Simulation summary

Calculations on InGa4AlP4Sb2 (#8) with hybrid DFT (HSE06) (remark: doubtful: it includes the strain energy of another functional's geometry) yield an energy of mixing from In5AlP4Sb2 and Ga5AlP4Sb2 in the Cm structure of 8.957 meV/atom.